Simulation summary

1. C$_{5}$NTi$_{3}$V$_{3}$ (P4/mmm), C-site P (P$_\text{C}$) (site 3 of 3), 1-in-20 replacement: DFT (PBEsol) near-Fermi-level density of states (DOS, window half-width ≈ 0.4 eV) 0.470 states/eV per atom, spin polarization ratio near the Fermi energy 1.39 %, total magnetization of the cell 0.521 Bohr magnetons, largest local magnetic moment (spin contribution) 0.111 Bohr magnetons
2. LaNi9In2 (P4/mbm): DFT (r2SCAN) near-Fermi-level density of states (DOS, window half-width ≈ 0.4 eV) 0.926 states/eV per atom, spin polarization ratio near the Fermi energy -45.86 %, largest local magnetic moment (spin contribution) 0.508 Bohr magnetons
3. VWPt6 (P-6m2), Au substituting for Pt (site 2 of 2), 1 in 18: DFT (PBEsol) near-Fermi-level density of states (DOS, window half-width ≈ 0.4 eV) 0.814 states/eV per atom
4. CaLa$_{3}$Ti$_{4}$O$_{12}$ (calcium lanthanum titanium oxide) (Pm), O-site S (S$_\text{O}$) (site 7 of 8), 1-in-24 replacement: hybrid DFT (HSE06) (remark: doubtful: the cells may differ in a second way, such as a distortion that only some of them made, so their differences needn't come from the stated change) near-Fermi-level density of states (DOS, window half-width ≈ 0.4 eV) 0.265 states/eV per atom
5. Sr$_{6}$NbO$_{8}$ (strontium niobium oxide) (Fm$\bar{3}$m): LAK near-Fermi-level density of states (DOS, window half-width ≈ 0.4 eV) 0.447 states/eV per atom
6. BaIrGa$_{2}$ intermetallic (P6$_{3}$/mmc): DFT (r2SCAN) near-Fermi-level density of states (DOS, window half-width ≈ 0.4 eV) 0.639 states/eV per atom
7. TiV$_{3}$B$_{4}$ (titanium vanadium boride) (Cm): DFT (r2SCAN) near-Fermi-level density of states (DOS, window half-width ≈ 0.4 eV) 0.334 states/eV per atom, mixing energy relative to VB and TiB in the Cmcm structure 5.605 meV/atom
8. La$_{8}$Sb$_{5}$Si (I$\bar{4}$), neutral Si-on-Sb antisite (Si$_\text{Sb}$) (site 1 of 2), supercell of 28 atoms: DFT (PBEsol) (remark: doubtful: the average over energy may be far from the value at the Fermi level itself, and can even change the other way) near-Fermi-level density of states (DOS, window half-width ≈ 0.4 eV) 0.855 states/eV per atom
9. CaRh$_{2}$O$_{6}$ (calcium rhodium oxide) (P$\bar{3}$1m): DFT (PBEsol) near-Fermi-level density of states (DOS, window half-width ≈ 0.4 eV) 0.771 states/eV per atom, spin polarization ratio near the Fermi energy 5.34 %, largest local magnetic moment (spin contribution) 0.445 Bohr magnetons
10. Lu4Co2Sn5 (C2/m): DFT (r2SCAN) near-Fermi-level density of states (DOS, window half-width ≈ 0.4 eV) 0.541 states/eV per atom
11. Se$_{2}$Te$_{2}$TiZr (P3m1), Te-site Br (Br$_\text{Te}$) (next to 3 Ti), 1-in-8 replacement: r2SCAN+D3(BJ) near-Fermi-level density of states (DOS, window half-width ≈ 0.4 eV) 0.503 states/eV per atom
12. Pd2Au3CuSn6 (P-3m1): r2SCAN+SOC near-Fermi-level density of states (DOS, window half-width ≈ 0.4 eV) 0.356 states/eV per atom
13. Y$_{2}$PtSi (yttrium platinum silicide) (Amm2), neutral Pt vacancy (V$_\text{Pt}$), supercell of 24 atoms: HISS near-Fermi-level density of states (DOS, window half-width ≈ 0.4 eV) 0.393 states/eV per atom
14. Ti$_{2}$NbSi$_{6}$ (titanium niobium silicide) (C222): DFT (r2SCAN) near-Fermi-level density of states (DOS, window half-width ≈ 0.4 eV) 0.305 states/eV per atom
15. MnFe$_{5}$PdNi$_{3}$ intermetallic (P4mm), Ni-site Al (Al$_\text{Ni}$) (site 2 of 3), dopant: Al, 6.67%: SOGGA near-Fermi-level density of states (DOS, window half-width ≈ 0.4 eV) 0.976 states/eV per atom, spin polarization ratio near the Fermi energy -32.13 %, total magnetization of the cell 93.23 Bohr magnetons, largest local magnetic moment (spin contribution) 3.011 Bohr magnetons
16. Sc$_{2}$HfFe$_{9}$ intermetallic (R$\bar{3}$m): DFT (r2SCAN) near-Fermi-level density of states (DOS, window half-width ≈ 0.4 eV) 0.604 states/eV per atom, spin polarization ratio near the Fermi energy -11.64 %, largest local magnetic moment (spin contribution) 2.355 Bohr magnetons